DFT results

At the PBE+D3(BJ) level, CdI2-type PtSe2 (+1% biaxial strain in the (0001) plane) shows a lowest optical phonon at the zone centre (negative if imaginary) of 157.1 cm⁻¹.
According to RPBE, In2GaAsSb2 (P3m1, no. 156) (at 3 GPa) has a lowest optical phonon at the zone centre (negative if imaginary) of 31.76 cm⁻¹.
At the Stillinger-Weber (force field) level, Cd3Zn2S3Se2 (Cm, no. 8) shows a lowest optical phonon at the zone centre (negative if imaginary) of 83.34 cm⁻¹.
According to optB88-vdW, fluorite-type CoSi2 (Fm-3m, no. 225) has a lowest optical phonon at the zone centre (negative if imaginary) of 310.7 cm⁻¹.
According to PET-OMat-S (machine-learned potential), PbSi3CGe3 (R3m, no. 160) has a lowest optical phonon at the zone centre (negative if imaginary) of 53.07 cm⁻¹.
According to CHGNet 0.3.0 (machine-learned potential), a nanosheet of WSSe (-0.8% biaxial strain in its plane) has a lowest optical phonon at the zone centre (negative if imaginary) of 156.2 cm⁻¹.
According to CHGNet 0.3.0 (machine-learned potential), B2 RuAl (Pm-3m, no. 221) (-1% biaxial strain in the (111) plane) has a lowest optical phonon at the zone centre (negative if imaginary) of 149.3 cm⁻¹.
According to PBEsol, Cs2NaSbCl6 double perovskite (Fm-3m, no. 225) has a lowest optical phonon at the zone centre (negative if imaginary) of -27.33 cm⁻¹, a mean electronic relative permittivity of 3.244, a long-wavelength refractive index (mean over directions) of 1.801 and a birefringence (extraordinary less ordinary index) of 0.000.
According to PET-OMat-S (machine-learned potential), ZrTaSi2 (Pmc21) has a lowest optical phonon at the zone centre (negative if imaginary) of 88.50 cm⁻¹.
According to SevenNet-0 (machine-learned potential), TiCo2Al (P4/mmm, no. 123) (-1.6% uniaxial strain along [001]) has a lowest optical phonon at the zone centre (negative if imaginary) of 119.9 cm⁻¹.
According to PBE, ordered Ge0.125Si0.875 (R3, no. 146) has a lowest optical phonon at the zone centre (negative if imaginary) of 124.9 cm⁻¹.
According to SevenNet-l3i5 (machine-learned potential), RbLaSn2S6 (P4/mmm, no. 123) has a lowest optical phonon at the zone centre (negative if imaginary) of -37.56 cm⁻¹.